First-principles data

Compound & Symmetry & Case & Method & Remark & Result \\
\hline
low-density non-crystalline InGaZnO$_4$ (mass density 4.75 g/cm³) & - & O atom (bonded to 1 In, 1 Ga and 1 Zn at 1.85 to 2.11 Å), pristine structure from quench run 2 & LAK on r2SCAN geometries & such values missed their lab check; a learned potential made the glass & ¹⁷O NMR quadrupolar coupling parameter C_Q 4.76 MHz \\
clean (110) surface of molybdenum & - & reaction [CH2O]* + HfCl4 → Cl* + [CH2O]HfCl3* at a full inhibitor layer of trimethoxy(propyl)silane (bound by Si(nPr)(OMe)3 → SiC5H13O2* + CH2O* + ½ H2; 2.0 per nm²), 1.54 nm² of surface per supercell & r2SCAN+rVV10 & - & transition-state Hf–O distance (reacting atoms) 3.11 angstrom; transition-state Hf–Cl distance (reacting atoms) 2.36 angstrom; transition-state Cl–Mo distance (reacting atoms) 3.91 angstrom; transition-state O–Mo distance (reacting atoms) 2.23 angstrom \\
the first intermediate in the aqueous oxidation of the Al-Sb bond of Al(OH)2(H2O)-SbH2 (a cluster model of AlSb) by H2O2 & - & 3 further explicit waters, etchant at 1 mol/L, multistep oxidation; at this point: with the bond whole and a new group other than water on the metal & ωB97M-V/SMD//B3LYP-D4 & - & WBI of the Al–Sb bond to the leaving group 0.83; IAO atomic charge at the Al centre 1.20 e; leaving-antimony IAO charge -0.11 e \\
amorphous Si3N4 with 4.3 NH2 and 4.3 NH per nm² & - & reaction Ru(chd)(CO)3 → RuC9H8O3(NH2)* (in which the surface's Si-N bond parts, with what it took from the surface in brackets; Ru(chd)(CO)3 = tricarbonyl(1,3-cyclohexadiene)ruthenium) at a full inhibitor layer of butanal (bound by butanal → C4H8O*; 0.9 per nm²), 1.16 nm² cell, gas at 10 Pa & transition-state theory on rev-vdW-DF2//r2SCAN+rVV10 & not checked against measurements; its edge-sharing tetrahedra may be unusually reactive; one patch of a glass that a learned potential made; the slab has a lower form; with estimated vibrations & lg(k/s⁻¹) for the reaction starting from the adsorbed state, 250 °C -0.7 \\
Q³ α-cristobalite SiO$_2$(101) surface (4.9 SiOH nm⁻²) & - & band of the rock of CH3 bonded to N (the 3rd highest in wavenumber of 3 such; 2 modes per cell) at the reacting site after the step O-H* + Mo(NtBu)2(NMe2)2 → O-Mo(NtBu)2(NMe2)* + HNMe2, computational cell 1.6 nm² in area & PBEsol & not checked against measurements; the product may have lower forms; rough, from few k-points & total in-plane IR intensity per cell (both components added) 16 km/mol \\
dimerized Si(100)-(2×1) with one terminal Si-Br bond per dimer atom & - & etch step (*Si)2(*SiBr)SiBr + HCl(g) → (*Si)2SiBrCl + *SiHBr (HCl breaking the Si-Si dimer bond), simulation box with 1.18 nm² in-plane area & HSE06-D3(BJ)//r2SCAN+rVV10 with a ωB97M-V cluster correction & r2SCAN+rVV10 missed its lab check on barriers & activation barrier relative to the adsorbed reactants 2.28 eV; TS energy relative to isolated reactants 2.09 eV; reverse barrier 1.76 eV; overall barrier height (largest energy of any state relative to any preceding state) 2.28 eV \\
otherwise clean pseudomorphic Si$_{0.5}$Ge$_{0.5}$(001)-2×1 on Si (−2.0% in-plane strain) & - & reaction Cl* + H* → HCl(g) (recombinative desorption) at neighbouring atoms of two dimers in one row (Si-Cl and Ge-H), slab model with a 2.36 nm² lateral cell & HSE06-D3(BJ)//r2SCAN+rVV10 & not checked against measurements; one random arrangement of the alloy & energy of reaction to the separated products 2.10 eV; ΔE(ads. products), pre-desorption reaction energy 1.66 eV; ΔE$_{des}$ of the gaseous product 0.44 eV \\
bare NiAl(110) surface & - & C atom (bonded to 2 Ni and 3 Al of the surface) of reacted CF (split into C (on Al and Ni) and F (on Al)), adsorbed at an areal density of 1.08/nm² & r2SCAN+rVV10 & other products may be lower & length of the C-Ni bond to the substrate 1.80 angstrom; smallest r(C–Al) to a substrate atom 2.02 angstrom; longest C–Al bond length to the surface 2.26 angstrom; height relative to the topmost heavy atom of the surface before adsorption 0.3 angstrom \\
gaseous Ni(EtCp)(OH) & - & name: (ethylcyclopentadienyl)(hydroxo)nickel & PBE0-D3(BJ)//ωB97X-D3(BJ) & not checked against measurements; the double hybrid and the other functionals disagree & VEA 0.53 eV; adiabatic electron affinity 0.95 eV; anion VDE 1.51 eV \\
the intermediate in the aqueous cleavage of the Ti-N bond of TiF3-NH2 (a cluster model of the oxidised surface of a nitride of Ti) by HF with H3O⁺ & - & 3 further explicit waters, etchant at 1 mol/L, its parts already together, a path on which the metal first binds the new group; at this point: with the bond whole and a new group other than water on the metal & B3LYP-D4/C-PCM & - & d(Ti–N) for the bond to the leaving group 2.199 angstrom; Ti–O distance to the incoming group 2.111 angstrom; angle subtended at the central atom by the added group and the leaving group 86 degrees \\
GeH(GeH$_3$)$_2$–OH + HF reaction in water (Ge–O cleavage, cluster model of Ge) & - & with 3 extra explicit water molecules and 1 M etchant, via an associative route & PBE0-D3(BJ)/SMD//B3LYP-D4 & this method missed its lab check; the change with temperature is unreliable & log10 of the Eyring rate constant per bond (s⁻¹) at 80 °C and 1 M etchant 1.7 \\
gas-phase reaction GaBr3(C2H4) → GaBr3 + C2H4 & - & - & a collision-limit estimate on ωB97M(2)//PBE0-D3(BJ) & not checked against measurements; a ligand is only loosely held & upper-limit estimate of log10(k$_∞$ / s⁻¹) at T = 200 °C 12.8 \\
the reaction Zn(N(CH3)2)(C2H5)* → Zn(N(CH3)2)* + C2H5* on W(110) & - & - & rev-vdW-DF2 & this method missed its lab check & forward activation barrier from the adsorbed reactant 0.32 eV; transition-state energy relative to the gas-phase reactant -2.46 eV \\
amorphous In-Zn-O with In:Zn = 1:3 & - & Zn atom (neighbours O at 1.94, 1.94 and 1.98 Å; nearest metal Zn at 2.93 Å; 1.85 Å from the defect) with the most spin in its sphere at an O vacancy (charge +1; the missing O was bonded to 1 In and 3 Zn; nearest metals Zn at 1.9 Å, Zn at 2.0 Å, Zn at 2.4 Å, In at 2.6 Å and Zn at 3.1 Å) & HSE06 on r2SCAN geometries & a learned potential made the glass; it may ionize in a larger cell; this form is never the stable one in HSE06 & atomic s spin population ρ$_s$ in the PAW sphere 0.039 electrons; p-electron spin moment of the atom within its PAW sphere 0.034 electrons; d-projected spin population within the atomic PAW sphere 0.004 electrons \\
o-HfO$_2$ & Pca2$_1$, #29 & migration of the argon interstitial, path: the lowest for long-range travel along one line, charge 0 & r²SCAN & it may have changed its form; not checked against measurements & E$_m$ at -2% biaxial (001) in-plane strain 1.265 eV \\
cation–anion co-doped tetragonal Hf$_{0.5}$Zr$_{0.5}$O$_2$ (P42/nmc) with Nb on 6.25% of cation sites and N on 3.12% of anion sites & - & unstressed, disorder represented by a single Hf$_{15}$Zr$_{15}$Nb$_2$O$_{62}$N$_2$ quasirandom cell & PBEsol & not checked against measurements & pseudocubic lattice parameter, shortest axis 5.056 angstrom; intermediate pseudo-cubic cell parameter 5.057 angstrom; pseudocubic long-axis length 5.183 angstrom \\